Computed values

[r2SCAN+SOC] PdCu4Sb (space group F-43m), neutral Cu vacancy, 24-atom cell: density of states within about 0.4 eV of the Fermi energy = 0.415 states/eV per atom
[optB88-vdW] Y4ZnC2Bi (space group P-6m2, hexagonal), zirconium incorporated on the yttrium sublattice (site 2 of 2), 1 out of 16: density of states within about 0.4 eV of the Fermi energy = 0.636 states/eV per atom